Calculated properties

formula, symmetry, theory, result
rhombohedral Cu₃O₆Ru, No. 148, r²SCAN, volume 10 Å³/atom
trigonal BiInTe, No. 164, r²SCAN+rVV10, energy of formation -0.3 eV/atom